Calculated properties

At the SCAN+rVV10 level, a neutral Ti-on-Ge antisite in TiPdGe [F-43m] (24-atom cell) shows a calculated largest spacing between adjacent energy levels near the Fermi level of 0.543 eV and a calculated E_LUMO − E_HOMO of 0.543 eV. According to GGA-PBEsol, the orthorhombic La5RuSn2(0 1 0) surface [Pbam, No. 55] (18.7 Å thick film) has a workfunction of 2.92 eV. According to vdW-DF3-opt1, tetragonal LaSc2Y2 [P4/mbm, No. 127] has a density of states within about 0.2 eV of the Fermi energy of 1.600 states/eV per atom. At the PET-MAD-S 1.6 (machine-learned potential) level, MgBePo2 [P-4m2] shows a Hill shear modulus of 17.89 GPa, a Young's modulus (Voigt–Reuss–Hill average) of 46.26 GPa, a Poisson's ratio νH in the Hill approximation of 0.293, a longitudinal sound velocity vl (polycrystalline) of 3.160 km s⁻¹, a shear sound speed (polycrystalline) of 1.710 km s⁻¹ and a θD from the mean sound velocity of 181.6 K. At the GGA-PBEsol level, monoclinic Ba2BiNbO6 [C2/m, No. 12] shows an incompressibility of 132 GPa. At the r2SCAN+D3(BJ) level, monoclinic CuNi2Te6 [C2/m, No. 12] shows a cell parameter a of 12.28 Å, a b-axis lattice constant of 3.861 Å, a cell parameter along the c axis of 8.601 Å, a mass density of 7.736 g/cc, a mean nearest-neighbour distance of 2.583 Å and a β angle of the conventional unit cell of 94.58 °. At the HISS level, orthorhombic BaHfS4Sr [Cmmm, No. 65] shows a calculated Eg of 1.92 eV. According to LDA, monoclinic Sc6Si2SnZn6 [C2/m, No. 12] has a density of states within about 0.4 eV of the Fermi energy of 0.670 states/eV per atom and an enthalpy of mixing ΔH_mix from the Cmmm end members Sc2Zn2Sn and Sc2Zn2Si of 11.92 meV atom⁻¹. According to HSE06, the (111) surface of Rh3Sn [Pm-3m] (11.3 Å film) has a density of states within about 0.2 eV of the Fermi energy of 0.480 states/eV per atom. At the MACE-MPA-0 (machine-learned potential) level, cubic CSnTi3 [Pm-3m, No. 221] shows a longitudinal sound velocity vl (polycrystalline) of 6.135 km s⁻¹, a shear sound speed (polycrystalline) of 3.391 km s⁻¹ and a θD from the mean sound velocity of 456.1 K. At the HSE06 level, rhombohedral CdMg2O8Zn5 [R3m, No. 160] shows a cell parameter a of 3.262 Å and a cell parameter along the c axis of 64.59 Å. At the WC level, orthorhombic InMgPd6 [Cmmm, No. 65] shows a density of states within about 0.4 eV of the Fermi energy of 0.773 states/eV per atom. According to MACE-MPA-0 (machine-learned potential), the tetragonal Ga2S4Sb(1 0 0) surface [I4/m, No. 87] (14.4 Å thick film) has a γ_surf of 0.08 J m-2. At the rSCAN level, Cs2LiIrBr6 [P-3m1] (remark: doubtful) shows a me* of 1.27 m_0. At the HSE06 level, a neutral Al vacancy (site 4 of 6) in NiAgCu2Al6 [Cm] (30-atom cell, from the pure elements) (remark: doubtful: it includes the strain energy of another functional's geometry) shows an E_f of 0.76 eV. At the MACE-MPA-0 (machine-learned potential) level, a neutral Pt vacancy (next to 4 Al and 8 Pt) in MgPt6Al [P4/mmm] (32-atom cell, from the pure elements) shows an E_f of 1.25 eV.